First-principles data

## KSnF3(10-11) surface in No. 148, film thickness 10.7 Å
HSE results
mean distance to the nearest neighbour: 2.175 Å
distance between the film's outermost nuclei: 10.14 Å
shortest distance between two atoms: 2.032 Å

## RuRh2Pt6(010) surface in No. 12, film thickness 3.9 Å
r²SCAN results
mean distance to the nearest neighbour: 2.604 Å
distance between the film's outermost nuclei: 2.005 Å
shortest distance between two atoms: 2.542 Å

## ScZr8 in I4/mmm, (001) surface, 4.4 Å film
r²SCAN results
mean distance to the nearest neighbour: 3.001 Å
distance between the film's outermost nuclei: 2.392 Å
shortest distance between two atoms: 2.968 Å

## Ag2SiAs2 in I-42d, (110) surface, 12.0 Å film
HSE results
mean distance to the nearest neighbour: 2.448 Å
distance between the film's outermost nuclei: 11.31 Å
shortest distance between two atoms: 2.282 Å

## Ca2SiO4 in C2/c, (001) surface, 11.9 Å film
HSE results
mean distance to the nearest neighbour: 1.823 Å
distance between the film's outermost nuclei: 10.90 Å
shortest distance between two atoms: 1.623 Å

## LaY2In3 in P4/mmm, (110) surface, 5.3 Å film
r²SCAN results
mean distance to the nearest neighbour: 3.248 Å
distance between the film's outermost nuclei: 3.213 Å
shortest distance between two atoms: 3.203 Å

## Sc2PBi(11-20) surface in No. 160, film thickness 3.7 Å
r²SCAN results
mean distance to the nearest neighbour: 2.587 Å
distance between the film's outermost nuclei: 3.176 Å
shortest distance between two atoms: 2.467 Å

## CaZnIn4(110) surface in No. 63, film thickness 4.3 Å
r²SCAN results
mean distance to the nearest neighbour: 2.818 Å
distance between the film's outermost nuclei: 3.215 Å
shortest distance between two atoms: 2.694 Å

## GaTaO4(100) surface in No. 12, film thickness 18.0 Å
HSE results
mean distance to the nearest neighbour: 1.880 Å
distance between the film's outermost nuclei: 17.92 Å
shortest distance between two atoms: 1.747 Å

## MgSc6Ir5(001) surface in No. 71, film thickness 20.6 Å
r²SCAN results
mean distance to the nearest neighbour: 2.752 Å
distance between the film's outermost nuclei: 18.84 Å
shortest distance between two atoms: 2.640 Å

## WRh(110) surface in No. 123, film thickness 11.6 Å
r²SCAN results
mean distance to the nearest neighbour: 2.667 Å
distance between the film's outermost nuclei: 9.550 Å
shortest distance between two atoms: 2.615 Å

## Co2NiAl3(11-20) surface in No. 156, film thickness 8.1 Å
GGA-PBEsol results
mean distance to the nearest neighbour: 2.353 Å
distance between the film's outermost nuclei: 7.266 Å
shortest distance between two atoms: 2.243 Å

## Ca2FeMoO6(010) surface in No. 14, film thickness 5.5 Å
GGA-PBEsol results
mean distance to the nearest neighbour: 1.918 Å
distance between the film's outermost nuclei: 4.946 Å
shortest distance between two atoms: 1.793 Å

## CrMn2Si(110) surface in No. 225, film thickness 5.9 Å
GGA-PBEsol results
remark: doubtful
mean distance to the nearest neighbour: 2.364 Å
distance between the film's outermost nuclei: 4.304 Å
shortest distance between two atoms: 2.345 Å

## PtAgBi2(10-10) surface in No. 164, film thickness 3.8 Å
r²SCAN results
mean distance to the nearest neighbour: 2.779 Å
distance between the film's outermost nuclei: 2.127 Å
shortest distance between two atoms: 2.753 Å

## Sc2CrF8(110) surface in No. 12, film thickness 15.3 Å
HSE results
mean distance to the nearest neighbour: 1.993 Å
distance between the film's outermost nuclei: 16.15 Å
shortest distance between two atoms: 1.817 Å